Task: estimate the CCSD(T)//ωB97X-D3(BJ) result for the gas-phase dissociative electron attachment e⁻ + BH(NH2)2 → B(NH2)2⁻ + H (remark: not checked against measurements).
Answer: thermochemical threshold energy at 0 K 4.41 eV

Q: What does r2SCAN + T-matrix and Boltzmann transport give for F replacing P in zincblende BP (F4̄3m) (charge q = 0, with off-site relaxation of F) (remark: this method missed its lab check)?
A: The lattice thermal conductivity at 300 K (1e17 defects/cm³) is 469 W/(m K), the lattice thermal conductivity at 300 K (1e18 defects/cm³) is 440 W/(m K), the lattice thermal conductivity at 300 K (1e19 defects/cm³) is 322 W/(m K), the lattice thermal conductivity at 300 K (1e20 defects/cm³) is 139 W/(m K) and the lattice thermal conductivity at 300 K (1e21 defects/cm³) is 47.5 W/(m K).

Q: What does r2SCAN+rVV10 give for the reaction O-H* + Ta(NtBu)(NMe2)3 → O-Ta(NtBu)(NMe2)2* + HNMe2 (Ta(NtBu)(NMe2)3 = (tert-butylimido)tris(dimethylamido)tantalum) on amorphous SiO2 with 4.1 OH per nm² (1.45 nm² cell) (remark: one patch of a glass that a learned potential made; the saddle may be that of another motion; the slab has a lower form)?
A: The H-N distance at the transition state (a bond that the reaction forms) is 1.07 Å, the Ta-O distance at the transition state (a bond that the reaction forms) is 3.28 Å, the O-H distance at the transition state (a bond that the reaction breaks) is 1.55 Å, the Ta-N distance at the transition state (a bond that the reaction breaks) is 2.21 Å, the lower bound on the transition state's imaginary frequency is 35 cm-1 and the zero-point correction to the transition-state energy (relative to the separated reactants) is 0.12 eV.

Task: estimate the PBEsol result for Pca2₁ ZrO₂ with Gd on 12.5% and Ta on 12.5% of the cation sites (zero external stress, random alloy modelled by one Zr₂₄Gd₄Ta₄O₆₄ SQS) (remark: not checked against measurements).
Answer: lattice constant a 5.274 Å, lattice constant b 5.077 Å and lattice constant c 5.099 Å

Task: estimate the HSE06 on r2SCAN+rVV10 geometries result for B3 (zinc blende) AlN substitutionally doped with 8.33 cation% Be and 8.33 anion% O (zero external stress, random alloy modelled by one Al₄₄Be₄N₄₄O₄ SQS) (remark: this method missed its lab check).
Answer: calculated band gap (counting any defect levels) 4.41 eV

Task: estimate the rev-vdW-DF2 result for SiH₃ on Si-terminated hexagonal MoSi₂(101̄1) (remark: some starts fell apart, so it may be short-lived).
Answer: shortest bond from adsorbate Si to surface Si 2.33 Å, shortest bond from adsorbate Si to surface Mo 2.70 Å, shortest bond from adsorbate H to surface Mo 1.84 Å and longest Si-H bond length within the adsorbate 1.69 Å

Q: What does r2SCAN give for the C54 TiSi2(001) / Si-terminated fluorite NiSi2(111) junction (order: bottom to top, matched surface cells: 7:12, maximum strain: 2.5%, rotation of close-packed rows from the preceding crystal's: 18°, axis convention: a < b < c) (remark: an idealized interface)?
A: The interlayer spacing (between the lower TiSi2 and the upper NiSi2) is 2.07 Å, the shortest Si-Si distance (between the lower TiSi2 and the upper NiSi2) is 2.31 Å, the shortest Si-Ni distance (between the lower TiSi2 and the upper NiSi2) is 2.60 Å, the shortest Ti-Si distance (between the lower TiSi2 and the upper NiSi2) is 2.45 Å and the shortest Ti-Ni distance (between the lower TiSi2 and the upper NiSi2) is 2.90 Å.

Task: estimate the PBEsol result for C diffusing interstitially in diamond-cubic Ge (path: the lowest for long-range travel, charge 0) (remark: the same calculation in r2SCAN missed its lab check).
Answer: lowest principal value of the saddle's elastic dipole less the ground state's orientation average (positive if it expands the crystal) -3.0 eV, middle principal value of the saddle's elastic dipole less the ground state's orientation average (positive if it expands the crystal) -1.9 eV and highest principal value of the saddle's elastic dipole less the ground state's orientation average (positive if it expands the crystal) 8.8 eV

Q: What does HSE06 give for As replacing Al in sapphire (Al₂O₃) (charge +1, spin 1/2, about C3 symmetry, nucleus: Al with 6 O at 1.83 to 1.98 Å, 3.53 Å from the atom with the most spin, mean of 3 alike) (remark: this charge is never the stable one)?
A: The quadrupole coupling eQVzz/h of ²⁷Al is 2.76 MHz, the field-gradient asymmetry η is 0.28, the net spin on the atom (in its Voronoi cell) is 0.002 electrons and the net d spin on the atom (in its PAW sphere) is 0.001 electrons.

Task: estimate the ωB97M-V//ωB97X-D3(BJ) result for the gas-phase dissociation SnH3(tBu)⁺ → SnH3⁺ + tBu (remark: not checked against measurements).
Answer: dissociation energy at 0 K 1.85 eV

Task: estimate the r2SCAN+rVV10 result for monolayer MoS2, after adsorbing 2.9 Cl per nm² (1.40 nm² cell) (remark: a rebuilt layer, which a real surface needn't reach; this coverage is unstable against its neighbours, or a lower structure was missed).
Answer: mean Bader charge before the modification (lifted surface Mo bonded to 3 Cl of the added atoms) 1.33 e, mean Bader charge after the modification (lifted surface Mo bonded to 3 Cl of the added atoms) 1.79 e, mean length of the intact back bonds to S before the modification (lifted surface Mo bonded to 3 Cl of the added atoms) 2.403 Å and mean length of the intact back bonds to S after the modification (lifted surface Mo bonded to 3 Cl of the added atoms) 2.389 Å

Task: estimate the HSE06 result for Bi on Si's site in beta-Si3N4 (P63/m) (net spin 0 μB at charge +1 and 1 μB at charge 0) (remark: one charge is never the lowest (negative U)).
Answer: transition level above valence band (+1/0) 2.16 eV and transition level below conduction band (+1/0) 3.60 eV

Q: What does r2SCAN on HSE06 geometries give for a N antisite on the O site in sinoite (Si₂N₂O) (charge 0, spin 1/2, about Cs symmetry, nucleus: Si with 4 N at 1.70 to 1.72 Å, 1.7 Å from the atom with the most spin, mean of 2 alike) (remark: the isotropic part lacks core polarization)?
A: The isotropic ²⁹Si hyperfine coupling a is 33.7 MHz and the axial ²⁹Si hyperfine coupling b (A∥ = a + 2b) is -0.78 MHz.

Task: estimate the r2SCAN with HSE06 band edges result for Nb replacing Te in paratellurite (TeO₂) (remark: this method missed its lab check on levels).
Answer: zero phonon line (hole capture at charge -1) 2.49 eV, relaxation energy (hole capture at charge -1) 0.83 eV, mean phonon energy (hole capture at charge -1) 47 meV, lower bound on the Huang Rhys factor (hole capture at charge -1) 17.8, classical barrier to nonradiative capture (hole capture at charge -1) 0.84 eV and emission width at 300 K (hole capture at charge -1) 0.55 eV

Q: What does r2SCAN+rVV10 give for the reaction Hf-O + CH3OH → Hf-OCH3 + H-O of one molecule with one Hf-O bond in HfO₂ glass (transition-state structure, one representative bond of initial length 2.2 Å between the attacked Hf (bound to 8 O) and the departing O (bound to 3 Hf, at 103° and 144° to the bond)) (remark: a learned potential made the glass; other bonds change too; the attacked bond doesn't fully break)?
A: The Bader charge of the attacked Hf is 2.65 e, the Bader charge of the leaving O is -1.34 e, the Bader charge of the molecule's O is -1.24 e and the Bader charge of the transferred H is 0.64 e.

Task: estimate the r2SCAN+rVV10 result for rock salt AlN with B on 6.25% of the cation sites (stress-free, one quasi-random Al45B3N48 cell) (remark: not checked against measurements).
Answer: lattice constant a 4.038 Å

Q: What does r2SCAN + defect scattering theory give for a substitutional Cu dopant in Ru (P6₃/mmc)?
A: The residual resistivity in the dilute limit (averaged over directions) is 4.99 μΩ cm per at.%, the residual resistivity in the dilute limit (along a) is 5.37 μΩ cm per at.% and the residual resistivity in the dilute limit (along c) is 4.23 μΩ cm per at.%.

Q: What does LDA give for a 4-layer stack of InSe in AbbA BccB CaaC AccA stacking (sites lettered from the bottom, anions in capitals) (remark: not checked against measurements)?
A: The valence band maximum relative to the vacuum above is -5.563 eV and the conduction band minimum relative to the vacuum above is -4.881 eV.

Q: What does rev-vdW-DF2//r2SCAN+rVV10 give for the reaction Zn(hfac)* + F* → ZnF(hfac)(g) at the added Zn atom (originally bonded to 5 F) on ZnF2(110) with one added ZnF2 unit (1.65 nm² cell) (remark: not checked against measurements)?
A: The desorption energy of the etch product is 2.16 eV.

Task: estimate the ωB97X-D3(BJ) result for gaseous SiHBr⁺ (doublet, cation of: bromosilylene).
Answer: Hirshfeld charge on the Si atom 0.72 e, Hirshfeld charge on the H atom 0.05 e, Hirshfeld charge on the Br atom 0.23 e, Hirshfeld spin population on the Si atom 0.70, Hirshfeld spin population on the H atom 0.14 and Hirshfeld spin population on the Br atom 0.16

Task: estimate the r2SCAN result for an In atom (with a share of the trapped electrons; neighbours O at 2.09, 2.11 and 2.19 Å; nearest metal In at 2.81 Å; 3.85 Å from the defect) at interstitial H (charge -1; as a hydroxyl; nearest metals Zn at 2.4 Å, Ga at 2.5 Å, In at 2.6 Å, In at 2.7 Å and In at 2.8 Å) in amorphous In-Ga-Zn-O (In:Ga:Zn = 5:1:3) (remark: a learned potential made the glass; metals trap two of the electrons, and in HSE06 such forms are almost never as stable as charge +1).
Answer: gain of s electrons in the atom's sphere (relative to the same atom without the defect) 0.17

Q: What does HSE06 give for Zn on Si's site in 4H-SiC (P63mc) (in its lowest form at each charge) (remark: not checked against measurements)?
A: The change in formation energy at a hydrostatic volume change of -1.5% (charge -1, Fermi level at the valence band top) is 120 meV, the change in formation energy at a hydrostatic volume change of +1.5% (charge -1, Fermi level at the valence band top) is -120 meV, the change in formation energy at -2% biaxial strain in the (001) plane (charge -1, Fermi level at the valence band top) is 128 meV, the change in formation energy at +2% biaxial strain in the (001) plane (charge -1, Fermi level at the valence band top) is -354 meV, the change in formation energy at -1% strain under uniaxial stress along [100] in the most favourable orientation (charge -1, Fermi level at the valence band top) is -51 meV and the change in formation energy at +1% strain under uniaxial stress along [100] in the most favourable orientation (charge -1, Fermi level at the valence band top) is -121 meV.

Q: What does HSE06 on r2SCAN geometries give for an O atom (bonded to 1 Ga and 3 Zn; to 1 Ga and 2 Zn without the defect; 3.19 Å from the defect) at an O vacancy holding one H (charge +1; as H on metal; the missing O was bonded to 1 In and 2 Zn; nearest metals Zn at 1.8 Å, In at 2.2 Å, Zn at 2.3 Å, In at 2.8 Å and Ga at 3.1 Å) in amorphous InGaZnO₄ cooled from the melt at 270 K/ps (remark: such values missed their lab check; a learned potential made the glass; includes a lasting rearrangement of the glass)?
A: The quadrupole coupling C_Q of ¹⁷O is -3.91 MHz.

Q: What does BEEF-vdW on rescaled rev-vdW-DF2 geometries give for a substitutional boron impurity on a host site 4.0 Å below the stepped (321) face of molybdenum (remark: the same calculation in rev-vdW-DF2 missed its lab check on pure metals)?
A: The substitution energy (B taken from gaseous BH3 minus 3/2 H2, Mo returned to solid Mo) is 1.14 eV.

Q: What does r2SCAN + spin-orbit coupling + Boltzmann transport with a constant relaxation time give for Hf5Pd9P7 (Amm2) (r2SCAN structure, axes a < c < b) (remark: the same calculation in r2SCAN missed its lab check on Hall coefficients for a constant mean free path; so anisotropic that a polycrystal's value can lie far from the mean)?
A: The ordinary weak-field Hall coefficient at 295 K (negative if electron-like) (field along a) is -17.1 ×10⁻¹⁰ m³/C, the ordinary weak-field Hall coefficient at 295 K (negative if electron-like) (field along b) is -1.88 ×10⁻¹⁰ m³/C, the ordinary weak-field Hall coefficient at 295 K (negative if electron-like) (field along c) is 25.6 ×10⁻¹⁰ m³/C and the ordinary weak-field Hall coefficient at 295 K (negative if electron-like) (averaged over directions) is 2.22 ×10⁻¹⁰ m³/C.

Task: estimate the HSE06 ΔSCF result for a Si atom (bonded to 1 H at 1.46 Å and 3 O at 1.63 to 1.66 Å; 3.8 Å into the amorphous SiO2 from the interface) in a stack of Si(001)–SiO₂ interface model 4 (remark: atoms' shifts narrowly missed their lab check; one small model of the interface; the frozen core made Si's shifts 12% too large in test molecules; includes this model's interface dipole).
Answer: core-level Si 2p binding-energy shift (relative to the mean line inside the Si) 3.30 eV

Q: What does r2SCAN ΔSCF on r2SCAN+rVV10 geometries give for a C atom (bonded to O and Ru) of intact adsorbed tricarbonyl(1,3-cyclohexadiene)ruthenium on bare Cu(111) (coverage 1.14 per nm²) (remark: not checked against measurements; at best metastable, as a reacted form is lower)?
A: The core-level C 1s binding-energy shift (relative to C bonded to O and Ru in gaseous Ru(chd)(CO)3, after adding the adsorbate-free surface's work function) is -1.48 eV, the initial-state part of the C 1s shift (relative to C bonded to O and Ru in gaseous Ru(chd)(CO)3, after adding the adsorbate-free surface's work function) is 0.99 eV and the final-state (screening) part of the C 1s shift (relative to C bonded to O and Ru in gaseous Ru(chd)(CO)3, after adding the adsorbate-free surface's work function) is -2.47 eV.

Q: What does r2SCAN+rVV10//rev-vdW-DF2 give for Ni(CH₂CHCH₂)* → Ni(CH₂CHCH)* + H* on Al-precovered Al/Ni-terminated NiAl(110) (12.8 Al/nm²) (surface cell area 0.94 nm²) (remark: the same calculation in rev-vdW-DF2 missed its lab check on clean surfaces' barriers; the barrier may be too high, as the path starts above the reactants' lowest state; the surface itself rearranges; the barrier may be too low, as DFT didn't follow the whole path; it binds differently on the clean surface)?
A: The energy of the transition state less that on the clean surface, both relative to the gas is -0.76 eV.

Task: estimate the HSE06 ΔSCF on r2SCAN geometries result for a Ga atom (with a share of the trapped electrons; neighbours O at 1.88, 1.94 and 1.95 Å; nearest metal Ga at 2.43 Å; 3.97 Å from the defect) at interstitial H (charge -1; as a hydroxyl; nearest metals Ga at 2.4 Å, Ga at 2.4 Å, Ga at 2.5 Å, Ga at 2.8 Å and Ga at 3.2 Å) in Ga₂O₃ in the amorphous phase (remark: not checked against measurements; a learned potential made the glass; metals trap two of the electrons, and in HSE06 such forms are almost never as stable as charge +1; includes a lasting rearrangement of the glass; without the cell's charged background, about 0.2 eV higher per unit of positive charge).
Answer: core-level Ga 2p binding-energy shift (relative to its element's mean in the defect-free film) -0.92 eV

Q: What does LDA + Landauer transport give for the bcc Mo(110) / 28.4 O atoms per nm² / fcc Cu(111) junction (listed from the bottom up, matched at 11:14 surface cells, strained by up to 1.7%, each crystal's close-packed rows turned from the last one's by 4°) (remark: the same calculation in r2SCAN missed its lab check on sharp joins of pure metals; an idealized interface; its magnetic state is unsure)?
A: The specific resistance is 4.42 fΩ m², the mean electron reflection probability (incident from the lower Mo) is 84.4 %, the mean electron reflection probability (incident from the upper Cu) is 83.0 % and the Landauer conductance per area is 0.1893 ×10¹⁵ S/m².

Q: What does transition-state theory on r2SCAN+rVV10 give for the reaction Hf(OtBu)4 → Hf(OtBu)3* + OtBu* (Hf(OtBu)4 = tetrakis(tert-butoxo)hafnium) at a full inhibitor layer of acetic acid (bound by AcOH → C2H3O2* + ½ H2; 7.4 per nm²), less one molecule per cell, on W (110), bare (at a gas pressure of 10 Pa, in a 1.48 nm² simulation cell) (remark: not checked against measurements; from a constrained structure, not a true saddle; the inhibitors move aside, over an unknown barrier; with estimated vibrations)?
A: The log10 of the prefactor of the reaction from the adsorbed state in s⁻¹ (250 °C) is 9.8 and the log10 of the rate constant of the reaction from the adsorbed state in s⁻¹ (250 °C) is -40.9.

Task: estimate the r2SCAN result for an O atom (bonded to 1 In and 2 Zn; to 1 In and 3 Zn without the defect; 2.97 Å from the defect) at an O vacancy (charge 0; the missing O was bonded to 3 In and 1 Zn; nearest metals In at 2.0 Å, In at 2.4 Å, Zn at 2.6 Å, In at 2.8 Å and Zn at 3.4 Å) in amorphous In-Zn oxide (In:Zn = 1:1) (remark: not checked against measurements; a learned potential made the glass; with the core hole its sign may differ).
Answer: initial-state O 1s binding-energy shift (relative to its element's mean in the defect-free film) -0.41 eV and initial-state O 1s binding-energy shift (relative to the same atom without the defect) -0.52 eV